Ca$_{2}$N$_{2}$Ni (I4/mmm), under +1.2% shear between [001] and [110]
functional: HSEsol
net spin moment: 0.00 Bohr magnetons per atom

Cu$_{2}$La$_{3}$Sn$_{4}$ (C2/m), (100) biaxial strain, ε = +2%
functional: vdW-DF3-opt1
electronic DOS in a window of about ±0.2 eV centered on the Fermi energy: 0.446 states/eV per atom

L12 AgCu$_{3}$, lattice parameters set to PdCu$_{3}$ values
functional: r2SCAN+SOC
remark: doubtful: the k-mesh, or the interpolation on it, may be too coarse
electronic DOS in a window of about ±0.2 eV centered on the Fermi energy: 0.316 states/eV per atom
average Fermi velocity: 9.285 10⁵ m/s

S$_{4}$Te$_{3}$Y$_{4}$ (C2/m)
functional: r²SCAN
E$_{form}$: -2.00 eV/atom

NaAu3HfTe4 (P-43m)
functional: r2SCANh
calculated band gap: 1.31 eV

Ca$_{2}$In$_{3}$O$_{8}$Sc (Cm)
functional: HSE
E$_{form}$: -2.39 eV/atom

F$_{6}$GeRh (R$\bar{3}$)
functional: RPA@r2SCAN
E$_{form}$: -2.01 eV/atom

Se$_{5}$TiZr$_{4}$ (C2/m)
functional: BLYP
electronic DOS in a window of about ±0.2 eV centered on the Fermi energy: 0.554 states/eV per atom

Pt$_{4}$SSe$_{6}$Te (P3m1)
functional: rVV10
average volume per atom: 22.0 A^3/atom

BaSiZn$_{2}$ (R3m)
functional: GGA-PBEsol
E$_{form}$: -0.20 eV/atom

CMo$_{10}$Si$_{6}$ (P$\bar{3}$1m)
functional: PET-OMat-S (machine-learned potential)
G$_{VRH}$: 108.9 GPa
Hill-averaged Young's modulus: 282.5 GPa
elastic stiffness constant C$_{11}$: 396.5 GPa
elastic stiffness constant C$_{12}$: 173.7 GPa
elastic stiffness constant C$_{13}$: 141.1 GPa
elastic stiffness constant C$_{33}$: 387.3 GPa

wurtzite MgTe (P63mc), -4.5% uniaxial strain along [11-20], other dimensions held
functional: HSE
calculated lowest direct bandgap: 3.331 eV
harmonic mean of the directional hole effective masses: 0.504 m₀
E$_{strained}$ − E$_{unstrained}$: 12.64 meV atom⁻¹
uniaxial stress (+ tensile, − compressive): -2.706 GPa
experimental value: unstrained MgTe (β, wurtzite, P63mc): band gap = 3.49 eV (direct)